## NaNbO₂S in P4/mmm, #123, at 20 gigapascals
PBEsol results
hole mass (harmonic mean over directions): 0.197 m_e

## Zn₃Se₂S in Cmc2₁, #36
PBEsol results
volume: 21.3 Å³/atom